Calculated properties

r2SCAN predicts that MoS2 (space group P63/mmc) has an enthalpy of formation of -0.98 eV per atom. Measurements on MoS2 (P63/mmc) find a formation enthalpy of -275.4 kJ/mol (298 K).
r2SCAN gives ferroelectric perovskite CdTiO3(010) (space group Pna2_1, No. 33) an ionisation energy of 6.71 eV.
the study of adsorption in HSE06+D4 (starting from r2SCAN's structures) gives Mo2Ge2C(0001) (space group P6_3/mmc, No. 194) an energy change on hydrogen adsorption using the HSE06 hybrid functional with Grimme's D4 dispersion of -0.51 eV, an energy change on chlorine adsorption using the HSE06 hybrid functional with Grimme's D4 dispersion of -1.00 eV and a HSE06-D4 adsorption energy of H relative to that of Cl of 0.49 eV.
HSE06 predicts that Gd2US5 (space group Pnma, No. 62) has a calculated E_g^dir of 1.61 eV.